Y3Cu2PdIn3 in P-62m was studied in DFT (LDA), where its electronic density of states near the Fermi level (within about 0.4 eV) equals 0.582 states/eV per atom. BaSrAg₂P₂ in P3̄m1, #164 (biaxially strained by -3.6% in the (0001) plane, cell otherwise fixed) was studied in N12 (remark: without LO-TO splitting), where its highest phonon wavenumber at q = 0 (without LO–TO splitting) equals 303 cm-1. Within DFT (PBEsol), barium carbide in C2/c, #15 is found to have an average volume per atom of 22.5 Å³/atom. Ga5N3As2 in R3m (-2% biaxial strain in the (10-10) plane) was studied in DFT (PBEsol), where its lowest Γ-point phonon frequency excluding acoustic modes (imaginary reported as negative) equals 37.74 cm-1.